DFT results

With r2SCAN meta-GGA, we obtain for Li$_{2}$LaYS$_{4}$ (I$\bar{4}$m2, No. 119) (remark: doubtful) an average electron effective mass of 0.43 mₑ.
With r2SCAN meta-GGA, we obtain for Bi2S2Se (Immm) an average electron effective mass of 0.18 mₑ.
With DFT (PBEsol), we obtain for Li$_{2}$SiWO$_{6}$ (R$\bar{3}$, No. 148) (R$\bar{3}$-ordered, unlike-pair fraction 100%) an average electron effective mass of 1.16 mₑ.
With DFT (PBEsol), we obtain for GaAl$_{2}$As$_{3}$ (P3m1, No. 156) ((0001) biaxial strain, ε = +3.6%) an average electron effective mass of 0.06 mₑ.
With r²SCAN+D4, we obtain for PF$_{3}$ (trifluorophosphine) (Ama2, No. 40) ((100) biaxial strain, ε = -0.75%) an average electron effective mass of 1.85 mₑ.
Calculations on Zr$_{3}$WN$_{6}$ (Cmc2$_{1}$, No. 36) with DFT (PBEsol) yield an average electron effective mass of 0.88 mₑ.
With r2SCAN meta-GGA, we obtain for Ag2CdSiS2Se2 (C2) (-0.8% biaxial strain in the (001) plane) an average electron effective mass of 0.17 mₑ.
With vdW-DF-C09, we obtain for MgC$_{2}$ (magnesium acetylide) (P4$_{2}$/mnm, No. 136) ((110) biaxial strain, ε = +0.75%) an average electron effective mass of 0.43 mₑ.
With DFT (PBEsol), we obtain for CsY2TlTe4 (P-6m2) (-1.2% biaxial strain in the (0001) plane) an average electron effective mass of 0.48 mₑ.
Calculations on ScAgSe$_{2}$ (P$\bar{3}$m1, No. 164) ((10$\bar{1}$0) biaxial strain, ε = +2.25%) with DFT (PBEsol) (remark: doubtful: the gap is so narrow that the bands may be inverted) yield an average electron effective mass of 0.38 mₑ.
Calculations on Ga5AlP2As4 (Pmm2) (+3.6% shear strain between [010] and [001]) with SCAN (remark: doubtful) yield an average electron effective mass of 0.18 mₑ.
Calculations on SrZrN$_{2}$ (I$\bar{4}$2d, No. 122) with r2SCAN meta-GGA yield an average electron effective mass of 0.56 mₑ.
With GLLB-SC, we obtain for AlGaP2Te4Se4 (P1) (+1% uniaxial strain along [100]) an average electron effective mass of 0.66 mₑ.
With DFT (PBEsol), we obtain for Cs2Li4UO6 (P-3m1) (remark: doubtful) an average electron effective mass of 8.61 mₑ.
With DFT (PBEsol), we obtain for Li$_{2}$ThBi$_{2}$ (P$\bar{3}$m1, No. 164) (external pressure of 1 GPa) an average electron effective mass of 0.32 mₑ.
With TM, we obtain for ScGeNO$_{2}$ (Imma, No. 74) an average electron effective mass of 0.98 mₑ.
With SG4, we obtain for HgGaN3O6 (R3) an average electron effective mass of 0.39 mₑ.
Calculations on Cd$_{4}$ScAlO$_{7}$ (P6$_{3}$/mmc, No. 194) (using the Zn$_{4}$ScAlO$_{7}$ cell parameters) with r2SCAN meta-GGA yield an average electron effective mass of 0.31 mₑ.
With optPBE-vdW, we obtain for BaHfV$_{2}$O$_{8}$ (P$\bar{3}$m1, No. 164) an average electron effective mass of 1.24 mₑ.
Calculations on GeSe$_{2}$ (germanium diselenide) (P4$_{1}$2$_{1}$2, No. 92) with DFT-LDA yield an average electron effective mass of 0.57 mₑ.
With DFT-LDA, we obtain for C$_{24}$H$_{16}$S$_{2}$ (P2$_{1}$/c, No. 14) (external pressure of 2 GPa) an average electron effective mass of 2.14 mₑ.
Calculations on Sr$_{2}$Ca$_{2}$MgCdP$_{4}$ (Cm, No. 8) (uniaxial strain ε = -1% along [100]) with DFT (PBEsol) yield an average electron effective mass of 0.35 mₑ.
With rVV10, we obtain for HfTeSe4 (P2/m) an average electron effective mass of 0.16 mₑ.
With DFT (PBEsol), we obtain for BaCdAsF (P4/nmm, No. 129) (+1.5% strain along the [001] axis, no transverse cell relaxation) an average electron effective mass of 0.25 mₑ.
Calculations on AsNO (Cc) with DFT (PBEsol) yield an average electron effective mass of 0.52 mₑ.
Calculations on C$_{40}$H$_{42}$ (P$\bar{1}$, No. 2) with HSE06+D3(BJ) yield an average electron effective mass of 3.17 mₑ.
Calculations on NaSr$_{2}$Pb$_{2}$B$_{3}$N$_{6}$ (Fmmm, No. 69) with DFT (PBEsol) yield an average electron effective mass of 0.49 mₑ.
Calculations on nickel(II) orthosilicate spinel ((001) biaxial strain, ε = +2%) with DFT (PBEsol) (remark: doubtful) yield an average electron effective mass of 1.02 mₑ.
With rVV10, we obtain for CS$_{2}$ (carbon disulphide) (Pbcn, No. 60) (remark: doubtful) an average electron effective mass of 1.24 mₑ.
Calculations on C3H3BrO2 (Cmc21) (at 2 GPa) with vdW-DF-C09 (remark: doubtful) yield an average electron effective mass of 3.64 mₑ.
With rSCAN, we obtain for YSc3In2N6 (Amm2) an average electron effective mass of 0.42 mₑ.
Calculations on C$_{4}$OS$_{5}$ (Pc, No. 7) with rVV10 yield an average electron effective mass of 1.62 mₑ.